Calculated properties

AlSrSiH (space group P3m1) by r²SCAN → density ρ 3.12 g/cc, energy above the lowest-energy combination of other phases -54 meV atom⁻¹, energy of cohesion 3.63 eV atom⁻¹
CuZr<sub>2</sub> (space group I4/mcm) by r²SCAN → density ρ 7.17 g/cc, energy above the lowest-energy combination of other phases 18 meV atom⁻¹, energy of cohesion 5.20 eV atom⁻¹, density of states at the Fermi level 1.30 per eV per atom
Ir<sub>2</sub>La<sub>2</sub>Br (space group P-6m2) by r2SCAN+rVV10 → density ρ 9.14 g/cc, energy above the lowest-energy combination of other phases 36 meV atom⁻¹, energy of cohesion 6.21 eV atom⁻¹, density of states at the Fermi level 0.62 per eV per atom
Ru<sub>2</sub>YSi<sub>2</sub> (space group I4/mmm) by GGA-PBE → density ρ 6.89 g/cc, energy above the lowest-energy combination of other phases -152 meV atom⁻¹, energy of cohesion 6.26 eV atom⁻¹, density of states at the Fermi level 0.48 per eV per atom
Na<sub>3</sub>SbSeS<sub>3</sub> (space group R3m) by GGA-PBEsol → density ρ 3.26 g/cc
Pb<sub>3</sub>ZnAg<sub>2</sub>Ca<sub>3</sub> (space group P-6m2) by GGA-PBEsol → density ρ 7.61 g/cc, density of states at the Fermi level 0.41 per eV per atom
Pt<sub>3</sub>Th (space group I4/mmm) by r²SCAN → density ρ 17.89 g/cc, energy of cohesion 6.80 eV atom⁻¹, density of states at the Fermi level 0.282 per eV per atom
SrC<sub>4</sub>O<sub>4</sub> (space group C2/m) by r²SCAN → density ρ 2.58 g/cc, energy of cohesion 6.07 eV atom⁻¹
LaSbO<sub>3</sub> (space group I4mm) by r²SCAN → density ρ 6.16 g/cc
NaRhTe2 (space group R-3m) by r2SCAN+rVV10 → density ρ 6.34 g/cc, energy above the lowest-energy combination of other phases 42 meV atom⁻¹, energy of cohesion 3.64 eV atom⁻¹
BiIn<sub>3</sub>Tl<sub>2</sub>Ba<sub>5</sub> (space group P-6m2) by r²SCAN → density ρ 6.80 g/cc, energy of cohesion 2.85 eV atom⁻¹, density of states at the Fermi level 0.245 per eV per atom
Na6SrSb2S9 (space group R-3) by r²SCAN → density ρ 2.80 g/cc, energy of cohesion 3.16 eV atom⁻¹
SnSr<sub>3</sub>S<sub>4</sub> (space group Fmm2) by r²SCAN → density ρ 3.86 g/cc, energy above the lowest-energy combination of other phases 15 meV atom⁻¹, energy of cohesion 4.52 eV atom⁻¹
cotunnite-type SnCl2 (space group Pnma) by r2SCAN+rVV10 → density ρ 4.01 g/cc, energy above the lowest-energy combination of other phases -232 meV atom⁻¹, energy of cohesion 3.25 eV atom⁻¹; vs experiment: density = 3.95 g/cm³ (orthorhombic, 298 K), cohesive energy = 3.13 eV per atom (heats of formation)
SrZnOS (space group P63mc) by r2SCAN+rVV10 → density ρ 4.36 g/cc, energy above the lowest-energy combination of other phases 47 meV atom⁻¹, energy of cohesion 4.42 eV atom⁻¹
AlIr<sub>2</sub>Li<sub>5</sub>Si<sub>2</sub> (space group R3m) by r²SCAN → density ρ 6.25 g/cc, energy above the lowest-energy combination of other phases 8 meV atom⁻¹, energy of cohesion 4.04 eV atom⁻¹, density of states at the Fermi level 0.15 per eV per atom
TlPtRb (space group P4/nmm) by r²SCAN → density ρ 7.47 g/cc, energy above the lowest-energy combination of other phases 69 meV atom⁻¹, density of states at the Fermi level 0.32 per eV per atom
AuPdCs<sub>2</sub>Cl<sub>5</sub> (space group P4/mmm) by LDA → density ρ 5.14 g/cc, density of states at the Fermi level 0.09 per eV per atom
RbIBr<sub>2</sub> (space group R-3m) by rev-vdW-DF2 → density ρ 4.23 g/cc, energy above the lowest-energy combination of other phases -8 meV atom⁻¹; vs experiment: RbIBr2 (orthorhombic, Pnma): density = 3.84 g/cm³
YThP2 (space group I41/amd) by GGA-PBEsol → density ρ 6.81 g/cc, density of states at the Fermi level 0.37 per eV per atom
RhHfSb (space group P6<sub>3</sub>mc) by r²SCAN → density ρ 11.39 g/cc, energy above the lowest-energy combination of other phases 220 meV atom⁻¹, energy of cohesion 5.63 eV atom⁻¹, density of states at the Fermi level 0.10 per eV per atom
AcAgH3 (space group Pm-3m) by r²SCAN → density ρ 8.49 g/cc, energy above the lowest-energy combination of other phases 367 meV atom⁻¹, energy of cohesion 2.85 eV atom⁻¹, density of states at the Fermi level 0.28 per eV per atom
BiPtCa<sub>2</sub> (space group P4/mmm) by GGA-PBE → density ρ 7.78 g/cc, energy above the lowest-energy combination of other phases 191 meV atom⁻¹, energy of cohesion 3.67 eV atom⁻¹, density of states at the Fermi level 0.39 per eV per atom
TiSb<sub>2</sub> (space group I4/mcm) by r²SCAN → density ρ 7.40 g/cc, energy above the lowest-energy combination of other phases -39 meV atom⁻¹, density of states at the Fermi level 0.18 per eV per atom
Cs<sub>3</sub>BAs<sub>2</sub> (space group P2<sub>1</sub>/c) by r2SCAN+rVV10 → density ρ 3.86 g/cc, energy above the lowest-energy combination of other phases 21 meV atom⁻¹, energy of cohesion 2.99 eV atom⁻¹; vs experiment: Cs3BAs2 (monoclinic): density = 3.929 g/cm³ (single crystal, X-ray density)
La2Ir3Si (space group R-3m) by r²SCAN → density ρ 13.06 g/cc, energy of cohesion 6.52 eV atom⁻¹, density of states at the Fermi level 0.543 per eV per atom
Ni<sub>3</sub>ZrB (space group Pm-3m) by GGA-PBE → density ρ 7.56 g/cc, energy above the lowest-energy combination of other phases 213 meV atom⁻¹, energy of cohesion 5.68 eV atom⁻¹, density of states at the Fermi level 0.93 per eV per atom
Nb<sub>2</sub>OCl<sub>7</sub> (space group Cm) by r2SCAN+D4 → density ρ 2.86 g/cc, energy above the lowest-energy combination of other phases 28 meV atom⁻¹
ZnGeP2S6 (space group P3) by r2SCAN+D4 → density ρ 3.11 g/cc
LiKO (space group P4/nmm) by r2SCAN+rVV10 → density ρ 2.71 g/cc, energy above the lowest-energy combination of other phases 8 meV atom⁻¹, energy of cohesion 3.40 eV atom⁻¹
Al<sub>3</sub>Ni<sub>5</sub> (space group Cmmm) by r²SCAN → density ρ 6.85 g/cc, energy above the lowest-energy combination of other phases -9 meV atom⁻¹, energy of cohesion 4.81 eV atom⁻¹, density of states at the Fermi level 0.47 per eV per atom; vs experiment: density = 6.7 g/cm³
NaRbO (space group P4/nmm) by r2SCAN+rVV10 → density ρ 3.96 g/cc, energy above the lowest-energy combination of other phases -17 meV atom⁻¹, energy of cohesion 2.88 eV atom⁻¹